DFT results

Task: estimate the r²SCAN result for 2H-copper scandium oxide (temperature: 300).
Answer: lattice thermal conductivity along c at 300 K by the Boltzmann equation in r2SCAN 29.79 W/(m K)

Q: What does r²SCAN give for ordered AgGa₀.₅Al₀.₅Te₂ [I-4] (temperature: 300)?
A: The lattice thermal conductivity along c at 300 K by the Boltzmann equation in r2SCAN is 1.61 W/(m K).

Q: What does r²SCAN give for AlCuSi₂P₄ [I-4] (temperature: 300, grain: 20)?
A: The lattice thermal conductivity along c at 300 K by the Boltzmann equation in r2SCAN is 29.58 W/(m K).

Task: estimate the r²SCAN result for ordered Mg₀.₂₅Cd₀.₂₅Zn₀.₅Sb [P2₁] (temperature: 300).
Answer: lattice thermal conductivity along c at 300 K by the Boltzmann equation in r2SCAN 1.58 W/(m K)

Task: estimate the r²SCAN result for delafossite copper gallium oxide (temperature: 300).
Answer: lattice thermal conductivity along c at 300 K by the Boltzmann equation in r2SCAN 43.95 W/(m K)

Task: estimate the r2SCAN+rVV10 result for ordered W₀.₈₇₅Mo₀.₁₂₅Te₂ [P-6m2] (temperature: 300).
Answer: lattice thermal conductivity along c at 300 K by the Boltzmann equation in r2SCAN 2.48 W/(m K)

Q: What does r²SCAN give for ordered Hf₀.₅Zr₀.₅O₂ [Cmmm] (temperature: 300, grain: 20)?
A: The lattice thermal conductivity along c at 300 K by the Boltzmann equation in r2SCAN is 27.52 W/(m K).

Q: What does r²SCAN give for Cu₃TaPo₄ [P-43m] (temperature: 300)?
A: The lattice thermal conductivity along c at 300 K by the Boltzmann equation in r2SCAN is 3.06 W/(m K).

Task: estimate the r²SCAN result for NaGeB3 [R-3m] (temperature: 300).
Answer: lattice thermal conductivity along c at 300 K by the Boltzmann equation in r2SCAN 9.21 W/(m K)

Q: What does r2SCAN+rVV10 give for ordered ZnSn₀.₅Ge₀.₅N₂ [I-42m] (temperature: 300)?
A: The lattice thermal conductivity along c at 300 K by the Boltzmann equation in r2SCAN is 48.07 W/(m K) and the rise in the lattice thermal conductivity in r2SCAN with dispersion forces at 300 K with one isotope of each element is 12.5 %.

Q: What does r2SCAN+rVV10 give for BeZnSe₂ [I-42d] (temperature: 300, grain: 20)?
A: The lattice thermal conductivity along c at 300 K by the Boltzmann equation in r2SCAN is 18.18 W/(m K).

Q: What does r²SCAN give for MoB₃As₅ [P3m1] (temperature: 300)?
A: The lattice thermal conductivity along c at 300 K by the Boltzmann equation in r2SCAN is 41.35 W/(m K).

Q: What does r²SCAN give for Cs₄KSiBiAs₂ [P2₁/m] (temperature: 300)?
A: The lattice thermal conductivity along c at 300 K by the Boltzmann equation in r2SCAN is 0.23 W/(m K).

Task: estimate the r²SCAN result for zinc oxide [F-43m] (temperature: 300).
Answer: lattice thermal conductivity along c at 300 K by the Boltzmann equation in r2SCAN 52.95 W/(m K) and ratio of the lattice thermal conductivity to the linear expansion at 300 K in r2SCAN 14.27 MW/m
Experimentally, ZnO (P63mc) has a thermal conductivity of 54 W/(m K) (single crystal, along c, 300 K).

Q: What does r2SCAN+rVV10 give for TiCu₃Te₃I [R3m] (temperature: 300)?
A: The lattice thermal conductivity along c at 300 K by the Boltzmann equation in r2SCAN is 3.72 W/(m K).

Q: What does r²SCAN give for TmYO₄ [Cm] (temperature: 300)?
A: The lattice thermal conductivity along c at 300 K by the Boltzmann equation in r2SCAN is 12.78 W/(m K).

Q: What does r²SCAN give for chalcopyrite zinc germanium nitride (temperature: 300)?
A: The lattice thermal conductivity along c at 300 K by the Boltzmann equation in r2SCAN is 69.26 W/(m K).

Task: estimate the r²SCAN result for ZnAg₂SiTe₄ [I-4] (temperature: 300).
Answer: lattice thermal conductivity along c at 300 K by the Boltzmann equation in r2SCAN 1.20 W/(m K)

Q: What does r²SCAN give for germanium arsenide [Pbam] (temperature: 300)?
A: The lattice thermal conductivity along c at 300 K by the Boltzmann equation in r2SCAN is 35.51 W/(m K).

Q: What does r2SCAN+rVV10 give for Sn₃TeSe₂ [Pnma] (temperature: 300)?
A: The lattice thermal conductivity along c at 300 K by the Boltzmann equation in r2SCAN is 0.84 W/(m K).

Q: What does r²SCAN give for VCuCs₂Te₄ [Pca2₁] (temperature: 300)?
A: The lattice thermal conductivity along c at 300 K by the Boltzmann equation in r2SCAN is 0.21 W/(m K).

Q: What does r²SCAN give for MgCoRhS4 [Imma] (temperature: 300)?
A: The lattice thermal conductivity along c at 300 K by the Boltzmann equation in r2SCAN is 22.06 W/(m K).

Task: estimate the r2SCAN+rVV10 result for Be₃ZnSe₄ [Pmn2₁] (temperature: 300).
Answer: lattice thermal conductivity along c at 300 K by the Boltzmann equation in r2SCAN 25.85 W/(m K)

Task: estimate the r²SCAN result for Pd₃ZnO₇ [R-3] (temperature: 300).
Answer: lattice thermal conductivity along c at 300 K by the Boltzmann equation in r2SCAN 7.98 W/(m K)

Task: estimate the r2SCAN+D4 result for Lu2GeI2 [R-3m] (temperature: 300).
Answer: lattice thermal conductivity along c at 300 K by the Boltzmann equation in r2SCAN 0.59 W/(m K)

Task: estimate the r2SCAN+rVV10 result for Te₈S [C2] (temperature: 300).
Answer: lattice thermal conductivity along c at 300 K by the Boltzmann equation in r2SCAN 1.55 W/(m K)

Q: What does r²SCAN give for ordered Ga₀.₇₅Al₁.₂₅O₃ [R3] (temperature: 300)?
A: The lattice thermal conductivity along c at 300 K by the Boltzmann equation in r2SCAN is 15.89 W/(m K).

Task: estimate the r²SCAN result for ScAlF6 [R-3] (temperature: 300).
Answer: lattice thermal conductivity along c at 300 K by the Boltzmann equation in r2SCAN 6.86 W/(m K)

Q: What does r²SCAN give for Si₁₆BC₁₄N [Pmm2] (temperature: 300, grain: 20)?
A: The lattice thermal conductivity along c at 300 K by the Boltzmann equation in r2SCAN is 270.56 W/(m K).

Task: estimate the r²SCAN result for HfB2O5 [P21/c] (temperature: 300).
Answer: lattice thermal conductivity along c at 300 K by the Boltzmann equation in r2SCAN 13.70 W/(m K)

Task: estimate the r²SCAN result for Mo₂O₁₁P₂ [Fmm2] (temperature: 300).
Answer: lattice thermal conductivity along c at 300 K by the Boltzmann equation in r2SCAN 1.29 W/(m K)

Task: estimate the r²SCAN result for Al₂ZnGeN₄ [Pmn2₁] (temperature: 300, grain: 20).
Answer: lattice thermal conductivity along c at 300 K by the Boltzmann equation in r2SCAN 75.04 W/(m K)